Calculated properties

Crystal & Symmetry & Method & Result \\
\hline
Tl$_2$PbMnCl$_8$ & P2/m & r2SCAN+U+rVV10 & formation energy -1.1 eV per atom \\
Y$_4$InSi$_3$ & Pmm2 & r2SCAN & plasma frequency 3.45 eV; Fermi-surface rms average of v$_F$ 4.53 ×10⁵ m/s; ρλ 19.3 ×10⁻¹⁶ Ω m²; smallest intraband plasma frequency 1.87 eV; largest intraband plasma frequency 5.04 eV; best-axis ρλ 8.86 ×10⁻¹⁶ Ω m² \\